Computed values

With HSE06, we obtain for Zr8C5N3 in R-3m a C33 of 497.5 GPa, a C44 of 192.8 GPa and a VRH Poisson's ratio of 0.198. Calculations on the Al_Ge defect (site 1 of 3) in GeSiCSn in Cm (1 of 6 replaced) with r2SCAN yield a substitution energy E_sub of 0.79 eV.